DFT results

formula & space group & system & functional & remark & result \\
\hline
CuAgS4O10 & P-1 & on the lattice of CuAgSe4O10 & HISS & - & net magnetic moment μ 0.00 μB per atom \\
Bi4SOSe2Cl4 & No. 8 & +4.5% strain along the [001] axis, no transverse cell relaxation & PET-OMat-S+D3(BJ) (machine-learned potential) & doubtful: it relaxed to a cell whose proportions differ from the given one's by over 8% & E$_{strained}$ − E$_{unstrained}$ 6.712 meV/atom; tension-positive uniaxial stress 1.482 GPa \\
MgPtCuIn & F$\bar{4}$3m & - & PET-OMAD-S (machine-learned potential) & - & mean atomic volume 16.0 Å³ per atom \\
SrPdSb & P$\bar{6}$m2 & uniaxial [1$\bar{1}$00] strain of +1% & LDA & - & mean atomic volume 25.5 Å³ per atom \\
Sr2ScSbO6 & I4/m & +1.6% biaxial strain in the (110) plane & MACE-MPA-0 (machine-learned potential) & - & E$_{strained}$ − E$_{unstrained}$ 6.441 meV/atom; mean in-plane stress (negative in compression) 4.657 GPa \\
Hf$_3$TiO$_8$ & C2/m & -1.6% isotropic strain within the (001) plane & PBEsol & - & calculated smallest valence-to-conduction band gap at the same k-point 2.667 eV \\
lithium peroxide (LiO) & P$\bar{6}$2m & uniaxial [1$\bar{1}$00] strain of +2% & PET-OMAD-S (machine-learned potential) & - & E$_{strained}$ − E$_{unstrained}$ 1.394 meV/atom; tension-positive uniaxial stress 2.751 GPa \\
Sr3CaSiGeO8 & C2 & - & HISS & - & transverse sound velocity v$_t$ of the polycrystalline aggregate 2.934 km s⁻¹; Debye temperature Θ$_D$ from the average sound velocity 397.9 K \\
HfZrSe$_2$Te$_2$ & P3m1 & - & r2SCAN+rVV10 & - & mean atomic volume 28.2 Å³ per atom \\
Sr$_2$TiGeO$_6$ & Fm$\bar{3}$m & - & PET-OMat-S (machine-learned potential) & - & G$_{VRH}$ 107.6 GPa; Young's modulus E in the Hill approximation 266.0 GPa; C11 291.0 GPa; C12 106.4 GPa; C44 119.2 GPa; ν$_{VRH}$ 0.236 \\
Pb$_2$Sn$_2$SeTe$_3$ & R3m & +0.5% isotropic strain within the (0001) plane & r2SCAN+SOC & - & mean atomic volume 32.7 Å³ per atom \\
RhClI$_2$ & C2/m & - & r2SCAN+D3(BJ) & - & effective mass of electrons 1.08 m_0 \\